crystal  space group  system  method  result
Y4AuZn  P4/mmm, tetragonal  -  OFR2  DOS within ~0.2 eV of E_F 1.442 states/eV per atom
Ta4Pd5Pt  Cmmm, orthorhombic  -  HSE06  DOS within ~0.2 eV of E_F 0.493 states/eV per atom
Ta5Ru  Cmmm, orthorhombic  +4.5% uniaxial strain parallel to [100]  LDA  DOS within ~0.2 eV of E_F 0.760 states/eV per atom
B11 TiAu  P4/nmm  +2.4% uniaxial strain along [001]  rMS-RPBEl  DOS within ~0.2 eV of E_F 0.512 states/eV per atom; mean carrier speed at the Fermi energy 4.413 10⁵ m/s; strain energy 3.127 meV atom⁻¹; uniaxial stress (tension positive) 2.610 GPa